Computed values

At the r2SCAN level, an O substitutional on N (O_N) (next to 5 Mo and 1 W) in Mo3WN4 (space group Fmm2) (substitution level 1/12) shows a density of states within about 0.4 eV of the Fermi energy of 0.516 states/eV per atom.
According to PBEsol, Al substituting for Pd in Pd (space group Fm-3m) (1 in 27) has a density of states within about 0.4 eV of the Fermi energy of 1.480 states/eV per atom.
According to PBE, anatase HfO2(110) surface (space group I4_1/amd) (4.2-Å-thick slab) has a surface energy γ of 1.85 J/m^2.
According to PBEsol, In2Sc3N5(010) surface (space group Immm) (4.5-Å-thick slab) has an E_vac − E_CBM of 2.58 eV.